First-principles data

crystal	case	theory	remark	intensity-weighted average harmonic wavenumber [cm^-1]
α-cristobalite SiO2(101) with 4.9 single silanols per nm²	band of the torsion of CH3 bonded to N (mixed with the skeletal bend at Hf bonded to three N and O; rock of CH3 bonded to N; 2 modes per cell) at the reacting site after the step Zn-O-H* + Hf(NMe2)4 → Zn-O-Hf(NMe2)3* + HNMe2 (earlier: ZnMe2 binds at O-H and loses Me as CH4, then H2O replaces the grafted group's Me with OH, releasing CH4), 1.6 nm² cell	DFT-PBEsol	such values missed their lab check in r2SCAN+rVV10; the product may have lower forms	299